DFT results

Formula & Case & Theory & Remark & Result \\
\hline
a-MoO₃ with 4.1 OH/nm² (Mo native oxide model) & reaction RuCp2 → C10H9Ru* + H* (by C-H scission, and then H2O leaves to the gas, taking the surface's OH with it; RuCp2 = bis(cyclopentadienyl)ruthenium), in-plane cell area 1.46 nm² & HSE06-D3(BJ)//r2SCAN+rVV10 & not checked against measurements; a structure isn't fully relaxed; its electronic state is in doubt; one patch of a glass that a learned potential made; the path was followed in a higher electronic state & reaction energy (from the separated reactants to the adsorbed products) -1.73 eV; desorption energy of the gaseous product 1.77 eV \\
native copper oxide modeled as Cu₂O(100) with 5.6 bridging OH nm⁻² & HfCl4 adsorbed on a full inhibitor layer of acetylacetone (enol) (bound by Hacac + OH* → C5H7O2* + H2O; 2.8 per nm²), less one molecule per cell,, in-plane cell area 1.43 nm² & transition-state theory on optB88-vdW//r2SCAN+rVV10 & not checked against measurements; with estimated vibrations & Arrhenius activation energy of molecular desorption (250 °C) 1.87 eV; log10 of the rate constant of molecular desorption in s⁻¹ (150 °C) -5.2; log10 of the rate constant of molecular desorption in s⁻¹ (250 °C) -0.9; log10 of the rate constant of molecular desorption in s⁻¹ (350 °C) 2.0 \\
bare Ru(10-10) slab & MoO2Cl2 adsorbed on a full inhibitor layer of aniline (bound by aniline → C6H6N* + ½ H2; 3.3 per nm²), in-plane cell area 0.92 nm² & transition-state theory on optB88-vdW//r2SCAN+rVV10 & not checked against measurements; its electronic state is in doubt; r2SCAN+rVV10's magnetism here may be an artefact; the inhibitors move aside, over an unknown barrier; with estimated vibrations & Arrhenius activation energy of molecular desorption (400 °C) 1.25 eV; log10 of the rate constant of molecular desorption in s⁻¹ (250 °C) 5.2; log10 of the rate constant of molecular desorption in s⁻¹ (400 °C) 8.0; log10 of the rate constant of molecular desorption in s⁻¹ (550 °C) 9.7 \\
W(110)-(2×1)-O (0.5 ML, threefold hollow sites) & reaction Hf(NMe2)4 → Hf(NMe2)3* + NMe2* (Hf(NMe2)4 = tetrakis(dimethylamido)hafnium) at a full inhibitor layer of butanethiol (bound by BuSH → C4H9S* + ½ H2; 5.3 per nm²), less one molecule per cell,, 1.70 nm² supercell, gas pressure 10 Pa & transition-state theory on rev-vdW-DF2//r2SCAN+rVV10 & not checked against measurements; from a constrained structure, not a true saddle; the final products' energy is unknown; the reference layer relaxed to a lower form; with estimated vibrations & log10 of the net rate per site in s⁻¹, ignoring competing reactions (150 °C) -41.8; log10 of the net rate per site in s⁻¹, ignoring competing reactions (250 °C) -35.2; log10 of the net rate per site in s⁻¹, ignoring competing reactions (350 °C) -30.7 \\
wurtzite CoO(0001) with 5.7 bridging OH per nm² (a model of cobalt's native oxide) & tricarbonyl(trimethylenemethane)ruthenium adsorbed on a full inhibitor layer of aniline (bound by aniline + OH* → C6H6N* + H2O; 3.6 per nm²), less one molecule per cell,, 1.40 nm² cell, gas at 10 Pa & transition-state theory on r2SCAN+rVV10 & not checked against measurements; with estimated vibrations & log10 of the equilibrium fractional coverage by the intact molecule, ignoring reactions (250 °C) -7.8 \\
clean TiN(100) & reaction C4H10N* + H2 → BuNH2 + H* at a full inhibitor layer of butylamine (bound by BuNH2 → C4H10N* + ½ H2; 5.6 per nm²), 1.78 nm² supercell, gas pressure 10 Pa & transition-state theory on rev-vdW-DF2//r2SCAN+rVV10 & r2SCAN+rVV10 missed its lab check on layers' densities and losses; with estimated vibrations & log10 of the rate constant of the reaction from the adsorbed state in s⁻¹ (250 °C) 9.8 \\
Cl-terminated Si(100)-(2×1), one Cl per surface dimer atom & reaction Cl* + Hf(MeCp)2Me(OMe) → Me* + Hf(MeCp)2Cl(OMe) (Hf(MeCp)2Me(OMe) = methoxo(methyl)bis(methylcyclopentadienyl)hafnium), in-plane cell area 1.18 nm² & HSE06-D3(BJ)//r2SCAN+rVV10 & not checked against measurements & reaction energy (from the separated reactants to the adsorbed products) -1.89 eV; reaction energy (from the separated reactants to the separated products) -1.30 eV; desorption energy of the gaseous product 0.59 eV \\
amorphous Si3N4 with 4.3 NH2 and 4.3 NH per nm² & reaction N-H* + MoCp2H2 → N-MoH2(C5H5)* + CpH (MoCp2H2 = bis(cyclopentadienyl)dihydridomolybdenum) at a full inhibitor layer of acetic acid (bound by AcOH + NH2* → C2H3O2* + NH3; 4.3 per nm²), less one molecule per cell,, 1.16 nm² cell, gas at 10 Pa & transition-state theory on optB88-vdW//r2SCAN+rVV10 & not checked against measurements; its edge-sharing tetrahedra may be unusually reactive; one patch of a glass that a learned potential made; the slab has a lower form; with estimated vibrations & log10 of the net rate per site in s⁻¹, ignoring competing reactions (150 °C) -29.9; log10 of the net rate per site in s⁻¹, ignoring competing reactions (250 °C) -24.5; log10 of the net rate per site in s⁻¹, ignoring competing reactions (350 °C) -20.8 \\
dried a-SiO₂ substrate with strained Si exposed at the surface and free OH at 1.4 groups/nm² & reaction Ru(tmm)(CO)3 → Ru(tmm)(CO)2* + CO (Ru(tmm)(CO)3 = tricarbonyl(trimethylenemethane)ruthenium) at a full inhibitor layer of (dimethylamino)trimethylsilane (bound by SiMe3(NMe2) → SiC3H9* + C2H6N*; 0.7 per nm²), in-plane cell area 1.45 nm² & r2SCAN+rVV10 & one patch of a glass that a learned potential made; the slab has a lower form & Bader charge of the reacting O atom at the transition state -1.45 e; Bader charge of the reacting Ru atom at the transition state 0.88 e; Bader charge of the reacting C atom at the transition state 1.10 e \\
OH-terminated amorphous HfO₂ (6.7 OH nm⁻²) & tris(cyclopentadienyl)lanthanum adsorbed, in-plane cell area 1.19 nm² & r2SCAN+rVV10 & not checked against measurements; one patch of a glass that a learned potential made & molecular adsorption energy (negative if bound) -1.62 eV \\
amorphous TiO2 with 4.1 OH per nm², carrying the product of O-H* + Ru(acac)3 → O-Ru(acac)2* + Hacac & H2 adsorbed, 1.46 nm² supercell, gas pressure 10 Pa & transition-state theory on HSE06-D3(BJ)//r2SCAN+rVV10 & not checked against measurements; one patch of a glass that a learned potential made; the precursor's own reaction is doubtful & log10 of the equilibrium fractional coverage by the intact molecule, ignoring reactions (250 °C) -8.3 \\
clean Ge(100)-p(2×2) with buckled dimers & reaction PH2(tBu) → PH(tBu)* + H* (PH2(tBu) = (tert-butyl)phosphine), in-plane cell area 1.28 nm² & optB88-vdW//r2SCAN+rVV10 & r2SCAN+rVV10 missed its lab check on barriers; a lower path may exist & activation barrier (from the adsorbed state) 0.95 eV; transition-state energy (relative to the separated reactants) -0.40 eV \\
bare Cu(111) slab & reaction [C4H9S]* + Ru(tmm)(CO)3 → [C4H9S]Ru(tmm)(CO)2* + CO (Ru(tmm)(CO)3 = tricarbonyl(trimethylenemethane)ruthenium) at a full inhibitor layer of diethyl sulfide (bound by Et2S → C4H9S* + ½ H2; 2.7 per nm²), 1.48 nm² supercell, gas pressure 10 Pa & transition-state theory on rev-vdW-DF2//r2SCAN+rVV10 & not checked against measurements; an unconfirmed saddle; with estimated vibrations & log10 of the rate constant of the reaction from the adsorbed state in s⁻¹ (250 °C) -2.9; log10 of the reaction probability per collision (250 °C) -18.5 \\
OH-terminated amorphous Al₂O₃ (7.2 OH nm⁻²) & reaction MoCl5 → MoCl4* + Cl* at a full inhibitor layer of pinacolborane (bound by HBpin + H* → BC6H12O2* + H2; 2.7 per nm²), less one molecule per cell,, in-plane cell area 1.11 nm² & optB88-vdW//r2SCAN+rVV10 & not checked against measurements; from a constrained structure, not a true saddle; one patch of a glass that a learned potential made; the slab has a lower form & transition-state energy (relative to the separated reactants) -0.70 eV; activation barrier (from the adsorbed state) 0.70 eV; shift of the transition-state energy by the inhibitor (inhibited less uninhibited surface, each at its best site) 0.88 eV \\
amorphous WO3 with 4.1 OH per nm² (a model of tungsten's native oxide) & reaction O-H* + HfCl4 → O-HfCl3* + HCl at a full inhibitor layer of butylphosphonic acid (bound by BuPO3H2 + OH* → PC4H10O3* + H2O; 1.4 per nm²), less one molecule per cell,, 1.46 nm² cell, gas at 10 Pa & transition-state theory on rev-vdW-DF2//r2SCAN+rVV10 & not checked against measurements; one patch of a glass that a learned potential made; with estimated vibrations & log10 of the net rate per site in s⁻¹, ignoring competing reactions (150 °C) 4.0; log10 of the net rate per site in s⁻¹, ignoring competing reactions (250 °C) 3.5; log10 of the net rate per site in s⁻¹, ignoring competing reactions (350 °C) 3.0 \\
amorphous Ta₂O₅ with 4.7 OH/nm² after CpRu(CO)2Et reacts as O-H* + RuCpEt(CO)2 → O-Ru(C₅H₅)(CO)₂* + C₂H₆ & reaction Ru(C5H5)(CO)2* + H2 → RuH(CO)2* + CpH, in-plane cell area 1.27 nm² & ωB97M-V//r2SCAN+rVV10 & not checked against measurements; one patch of a glass that a learned potential made; the slab has a lower form & reaction energy (from the separated reactants to the separated products) 1.13 eV \\
native-oxide model for ruthenium consisting of a disordered RuO₂ layer on Ru(0001) with 3.8 OH per square nanometre & bis(tert-butylimido)bis(dimethylamido)molybdenum adsorbed, in-plane cell area 1.57 nm² & transition-state theory on optB88-vdW//r2SCAN+rVV10 & not checked against measurements; includes a change of the surface's moments; its electronic state is in doubt; one patch of a glass that a learned potential made & Arrhenius activation energy of molecular desorption (250 °C) 3.01 eV; log10 of the rate constant of molecular desorption in s⁻¹ (150 °C) -12.0; log10 of the rate constant of molecular desorption in s⁻¹ (250 °C) -5.1; log10 of the rate constant of molecular desorption in s⁻¹ (350 °C) -0.5; log10 of the rate constant of molecular desorption in s⁻¹ (450 °C) 2.9 \\
bare Ru(0001) versus amorphous Al2O3 with 7.2 OH per nm² & initial uptake of (benzene)(1,3-cyclohexadiene)ruthenium with no inhibitor, precursor at 10 Pa & transition-state theory on rev-vdW-DF2//r2SCAN+rVV10 (no better than guessing on published processes) & this method missed its lab check on sticking probabilities; first steps on ideal surfaces, not a film's selectivity; one patch of a glass that a learned potential made; the limits are for a further step that takes 1 s or no time; the slab has a lower form; this approach missed its lab check on selectivity; uptake on Al2O3 may be too low; uptake on Ru(0001) may be too high & upper limit of log10 of the uptake rate on Ru(0001) over that on Al2O3 (150 °C) 9.8; upper limit of log10 of the uptake rate on Ru(0001) over that on Al2O3 (250 °C) 11.6; upper limit of log10 of the uptake rate on Ru(0001) over that on Al2O3 (350 °C) 12.8 \\
bare Pt(111) slab & reaction C6H17N2Si* + H2O → SiMe2(NMe2)2 + OH* at a full inhibitor layer of bis(dimethylamino)dimethylsilane (bound by SiMe2(NMe2)2 → SiC6H17N2* + ½ H2; 1.2 per nm²), 1.67 nm² supercell, gas pressure 10 Pa & transition-state theory on r2SCAN+rVV10 & this method missed its lab check on layers' densities and losses & Arrhenius activation energy of the reaction from the adsorbed state (250 °C) 1.61 eV; log10 of the prefactor of the reaction from the adsorbed state in s⁻¹ (250 °C) 11.1; log10 of the rate constant of the reaction from the adsorbed state in s⁻¹ (250 °C) -4.4; log10 of the reverse rate constant in s⁻¹ (250 °C) 5.3; Arrhenius activation energy of desorption of the gaseous product (250 °C) 1.60 eV; log10 of the prefactor of desorption of the gaseous product in s⁻¹ (250 °C) 21.3 \\
hydroxylated monoclinic ZrO₂(-111) with 4.5 bridging OH nm⁻² & reaction C2H5O* + H2O → EtOH + OH* at a full inhibitor layer of ethanol (bound by EtOH + OH* → C2H5O* + H2O; 4.5 per nm²), 1.33 nm² supercell, gas pressure 10 Pa & transition-state theory on optB88-vdW//r2SCAN+rVV10 & r2SCAN+rVV10 missed its lab check on layers' densities and losses; a lower path may exist & Arrhenius activation energy of the reaction from the adsorbed state (250 °C) 0.80 eV; log10 of the rate constant of the reaction from the adsorbed state in s⁻¹ (250 °C) 5.2; log10 of the reaction probability per collision (250 °C) -2.5 \\
(0001) face of 4H-SiC with a single hydrogen atom on every outermost silicon & tricarbonyl(2,3-dimethylbutadiene)ruthenium adsorbed, 0.98 nm² supercell, gas pressure 10 Pa & transition-state theory on HSE06-D3(BJ)//r2SCAN+rVV10 & not checked against measurements; on the hexagonally stacked one of this polytype's two terraces & log10 of the equilibrium fractional coverage by the intact molecule, ignoring reactions (250 °C) -8.9 \\
bare TiC(100) & reaction Ru(EtCp)2 → C14H17Ru* + H* (by C-H scission; Ru(EtCp)2 = bis(ethylcyclopentadienyl)ruthenium) at a full inhibitor layer of butanethiol (bound by BuSH → C4H9S* + H*; 2.5 per nm²), less one molecule per cell,, 1.21 nm² cell & rev-vdW-DF2//r2SCAN+rVV10 & not checked against measurements; an unconfirmed saddle & transition-state energy (relative to the separated reactants) 1.01 eV; activation barrier (from the adsorbed state) 2.09 eV; shift of the transition-state energy by the inhibitor (inhibited less uninhibited surface, each at its best site) 0.28 eV \\
Si₀.₅Ge₀.₅(100) whose mixed Si-Ge dimers bear OH on Si and H on Ge, on alternating sides of the row & reaction Ge-H* + RuO4 → Ge-(RuO4·H)*, in-plane cell area 1.22 nm² & rev-vdW-DF2//r2SCAN+rVV10 & not checked against measurements; one random arrangement of the alloy & reaction energy (from the separated reactants to the adsorbed products, with the surface annealed) -2.88 eV \\
bare Mo(110) slab & reaction [C4H9S]* + Si(NCO)4 → NCO* + [C4H9S]Si(NCO)3 at a full inhibitor layer of butanethiol (bound by BuSH → C4H9S* + ½ H2; 5.9 per nm²), in-plane cell area 1.54 nm² & rev-vdW-DF2//r2SCAN+rVV10 & not checked against measurements; the top may be a constrained point on the way into the layer & transition-state energy (relative to the separated reactants) 2.38 eV \\